crystal & space group & case & theory & remark & result \\
\hline
Cs2FeH4 & I4/mmm & - & DFT-r2SCAN & - & volume 24.5 Å³/atom \\
PbSe2Sn & P4/nmm & (100) face, 4.4 Å thick film & DFT-PBEsol & - & electron affinity 3.48 eV \\
NpOSe & P4/nmm & - & PBEsol+U & doubtful & density of states within about 0.4 eV of the Fermi level 0.873 states/eV per atom; spin polarisation near the Fermi level 60.18 % \\
O2SnSr & Pmmn & - & DFT (LDA) & - & volume 19.5 Å³/atom \\
As2B5InN4 & Cm & neutral V_B (site 1 of 5), 36-atom simulation cell, with respect to the elemental phases & SG4 & doubtful: it includes the strain energy of another functional's geometry & formation energy 0.65 eV \\
Hf2TaNi & P4/mmm & (110) surface, 8.8 Å film & r²SCAN+rVV10 & - & work function 4.32 eV \\
In2Se & P6_3/mmc & - & r²SCAN-L & - & computed band gap 0.00 eV \\
Fe4MoTa & F-43m & - & DFT-PBEsol & - & density of states within about 0.4 eV of the Fermi level 1.403 states/eV per atom; spin polarisation near the Fermi level 3.69 %; largest spin moment on one atom 1.022 μB \\
ordered MoSi0.5Ge1.5 & Cm & (010) face, 8.2 Å thick film & DFT-PBEsol & - & density of states within about 0.2 eV of the Fermi level 0.679 states/eV per atom \\
Pd2ScY & Fm-3m & (110) face, 7.1 Å thick film & vdW-DF3-opt1 & doubtful: it includes the strain energy of another functional's geometry & surface energy 1.29 J/m2 \\
AuNi2Pd9 & P4/mmm & neutral V_Au, 48-atom simulation cell, with respect to the elemental phases & DFT-r2SCAN & - & formation energy 1.53 eV \\
Cd2MgSe4Zn & P-42m & neutral V_Mg, 32-atom simulation cell, with respect to the elemental phases & DFT-r2SCAN & - & formation energy 5.24 eV \\
AuCu4La2Sn3 & C222 & Cd_Cu (site 1 of 3), 1/12 substitution & DFT-HSE06 & - & density of states within about 0.4 eV of the Fermi level 0.344 states/eV per atom \\
BiCl6Cu2Tl & R-3 & Sn_Bi, 1/4 substitution & DFT-r2SCAN & - & lattice constant a 6.903 Å; lattice constant c 21.42 Å; mean distance from the doped site to its 6 nearest neighbours 2.729 Å; change in volume per atom -0.332 % \\
β-CNb2 & P-31m & (11-20) face, 10.8 Å thick film & GAM & - & density of states within about 0.2 eV of the Fermi level 0.703 states/eV per atom \\
In4N3As & Pmm2 & Si substituting for In (next to 2 N), 1 in 16 & DFT-r2SCAN & - & density of states within about 0.4 eV of the Fermi level 0.073 states/eV per atom \\
FeMo6Nb8Ni & Fmmm & - & BEEF-vdW & - & density of states within about 0.4 eV of the Fermi level 0.789 states/eV per atom \\
Al3GaP2Sb2 & Cm & - & DFT-HSE06 & - & electron effective mass 0.23 m_e \\
B12BaY & P4/mmm & neutral Y_i, 28-atom simulation cell, with respect to the elemental phases & optPBE-vdW & - & formation energy 5.38 eV \\
CuHfPd2 & - & (100) thin film, t_film ≈ 8 Å, surface ∥ parent {110}_tet & DFT-PBEsol & - & density of states within about 0.2 eV of the Fermi level 0.857 states/eV per atom \\
GeSi2O6 & C2/c & (001) surface, 9.0 Å film & DFT-r2SCAN & - & computed smallest direct gap 3.039 eV \\
CdHgMg2Se4 & I-42m & - & DFT-PBEsol & - & formation energy -0.79 eV/atom \\
AuCo8 & I4/mmm & (001) face, 3.5 Å thick film & DFT-r2SCAN & - & density of states within about 0.2 eV of the Fermi level 0.581 states/eV per atom; spin polarisation near the Fermi level -77.16 %; largest spin moment on one atom 2.033 μB \\
GeHf & Fm-3m & (001) face, 21.5 Å thick film & DFT-r2SCAN & - & surface energy 1.01 J/m2 \\